DFT results

| crystal | symmetry | case | theory | remark | work function [eV] |
|---|---|---|---|---|---|
| GeLaRh (010) surface | C2/m | slab thickness = 8.8 Å | DFT-PBEsol | - | 3.77 |
| AlPdRhZn (110) surface | P4mm | slab thickness = 4.3 Å | HSE12s | doubtful | 4.64 |
| AsSc<sub>4</sub>Se<sub>4</sub> (110) surface | I4/m | slab thickness = 18.0 Å | vdW-DF-cx | - | 3.71 |
| Mo<sub>2</sub>S<sub>3</sub>Se<sub>3</sub>Ta | Cm | nanosheet, 1 monolayer | r²SCAN-L | doubtful | 5.54 |
| Ti<sub>2</sub>V<sub>4</sub>W<sub>3</sub> (0001) surface | P-3m1 | slab thickness = 8.0 Å | DFT-HSE06 | - | 4.28 |
| Cu<sub>7</sub>GaSi<sub>2</sub> (100) surface | I4/mmm | slab thickness = 5.9 Å | DFT (LDA) | - | 4.87 |
| full-Heusler GeMn<sub>2</sub>Ti (110) surface | Fm-3m | slab thickness = 6.1 Å | DFT-r2SCAN | doubtful | 4.46 |
| Ru<sub>2</sub>V<sub>3</sub>W (010) surface | Cmmm | slab thickness = 19.1 Å | optPBE-vdW | - | 4.87 |
| La4InTe3 | I4/mmm | (100) surface, 16.0 Å film | BLYP | - | 2.46 |
| BaPt<sub>3</sub> (10-10) surface | R-3m | slab thickness = 6.6 Å | DFT-HSE06 | - | 3.58 |
| NbNi<sub>2</sub>Sn | - | thin film exposing the (110) face, film thickness ~11 Å | DFT-HSE06 | - | 4.68 |
| Bi<sub>2</sub>CoLa<sub>4</sub> (100) surface | I4/mmm | slab thickness = 9.9 Å | SOGGA | - | 2.84 |
| AlCaF<sub>6</sub> (001) surface | Fm-3m | slab thickness = 12.1 Å | DFT-r2SCAN | - | 9.69 |
| Fe<sub>3</sub>NiPt<sub>2</sub> (110) surface | P4/mmm | slab thickness = 5.6 Å | HISS | - | 4.67 |
| S<sub>2</sub>Sb<sub>5</sub>Se<sub>5</sub> (100) surface | C2/m | slab thickness = 13.1 Å | DFT-HSE06 | doubtful | 4.33 |
| BaLa<sub>3</sub> | - | thin film exposing the (11-20) face, film thickness ~11 Å | DFT-HSE06 | - | 2.61 |